Calculated properties

r2SCAN gives P21/c monoclinic ZrO<sub>2</sub> with 6.25% La and 6.25% Gd cation-site substitution and 3.12% compensating O-site vacancies (zero stress, one Zr<sub>28</sub>La<sub>2</sub>Gd<sub>2</sub>O<sub>62</sub> special quasirandom structure (SQS)) (remark: not checked against measurements) a one third of the trace of the optical dielectric tensor of 4.74.